{"compound": "RuSi3O8", "space_group": "Immm", "method": "PBEsol", "remark": "not the ground state", "DOS within ~0.4 eV of EF [states/eV per atom]": 0.202, "spin polarisation in the vicinity of the Fermi level [%]": -28.89, "largest on-site spin moment [μ_B]": 1.157, "mixing energy relative to SiO2 and RuO2 in the P42/mnm structure [meV per atom]": 100.5}
{"compound": "ZrTi3C4", "space_group": "Pm-3m", "method": "PBEsol", "DOS within ~0.4 eV of EF [states/eV per atom]": 0.166, "polycrystalline shear modulus in the Voigt-Reuss-Hill approximation [GPa]": 179.8, "polycrystalline Young's modulus (Hill) [GPa]": 435.7, "highest Gamma-point phonon wavenumber of the calculated cell [cm-1]": 675.7, "mixing energy relative to ZrC and TiC in the Fm-3m structure [meV per atom]": 80.86, "polycrystalline Poisson's ratio ν (Hill average)": 0.212}
{"compound": "HfNbC2", "space_group": "P4/mmm", "system": "1 + 1 superlattice", "method": "RPBE", "remark": "doubtful", "DOS within ~0.4 eV of EF [states/eV per atom]": 0.300}
{"compound": "Al4Ni3Co", "space_group": "Im-3m", "method": "r2SCAN", "DOS within ~0.4 eV of EF [states/eV per atom]": 0.354, "spin polarisation in the vicinity of the Fermi level [%]": -9.95, "largest on-site spin moment [μ_B]": 1.182}
{"compound": "Al", "space_group": "I4/mmm", "method": "LDA", "DOS within ~0.4 eV of EF [states/eV per atom]": 0.389}
{"compound": "Hf2Ir", "space_group": "I4/mcm", "method": "PBE", "DOS within ~0.4 eV of EF [states/eV per atom]": 0.928}
{"compound": "MgLi", "space_group": "P4/mmm", "system": "1 + 1 superlattice", "method": "LDA (VWN)", "DOS within ~0.4 eV of EF [states/eV per atom]": 0.413, "directionally averaged bare plasma frequency [eV]": 6.977, "bare in-plane plasma frequency ωp,ab [eV]": 6.958, "unscreened plasma frequency along c [eV]": 7.016, "directionally averaged resistivity–mean free path product [10⁻¹⁶ Ω m²]": 9.821, "(ρλ)_ab [10⁻¹⁶ Ω m²]": 9.903}
{"compound": "B19 CdAu", "method": "LDA", "DOS within ~0.4 eV of EF [states/eV per atom]": 0.269}
{"compound": "Nb2VB6", "space_group": "R-3m", "method": "r2SCAN", "DOS within ~0.4 eV of EF [states/eV per atom]": 0.388}
{"compound": "Na2Rb", "space_group": "P-3m1", "method": "AM05", "DOS within ~0.4 eV of EF [states/eV per atom]": 0.605}
{"compound": "Ga4Sb3N", "space_group": "P-43m", "method": "PBEsol", "DOS within ~0.4 eV of EF [states/eV per atom]": 0.378, "highest Gamma-point phonon wavenumber of the calculated cell [cm-1]": 409.6, "mixing energy relative to GaSb and GaN in the F-43m structure [meV per atom]": 291.3}
{"compound": "Sc4SN3", "space_group": "Pm-3m", "method": "rSCAN", "DOS within ~0.4 eV of EF [states/eV per atom]": 0.143}
{"compound": "ordered Sr0.25Ca0.75", "space_group": "Pm-3m", "method": "PBE", "remark": "doubtful: the average over energy may be far from the value at the Fermi level itself, and can even change the other way", "DOS within ~0.4 eV of EF [states/eV per atom]": 1.199}
{"compound": "AlTi3Ru4", "space_group": "Im-3m", "method": "PBEsol", "DOS within ~0.4 eV of EF [states/eV per atom]": 0.366, "mixing energy relative to RuAl and RuTi in the Pm-3m structure [meV per atom]": -48.67}
{"compound": "ZrTiC2", "space_group": "P4/mmm", "system": "1 + 1 superlattice", "method": "PBEsol", "DOS within ~0.4 eV of EF [states/eV per atom]": 0.171, "directionally averaged bare plasma frequency [eV]": 3.354, "bare in-plane plasma frequency ωp,ab [eV]": 3.321, "unscreened plasma frequency along c [eV]": 3.419, "directionally averaged resistivity–mean free path product [10⁻¹⁶ Ω m²]": 26.05, "(ρλ)_ab [10⁻¹⁶ Ω m²]": 26.82}
{"compound": "Hf2VB6", "space_group": "R-3m", "method": "PBEsol", "DOS within ~0.4 eV of EF [states/eV per atom]": 0.253, "polycrystalline shear modulus in the Voigt-Reuss-Hill approximation [GPa]": 237.6, "polycrystalline Young's modulus (Hill) [GPa]": 550.6, "highest Gamma-point phonon wavenumber of the calculated cell [cm-1]": 872.6, "mixing energy relative to HfB2 and VB2 in the P6/mmm structure [meV per atom]": 69.63, "polycrystalline Poisson's ratio ν (Hill average)": 0.159}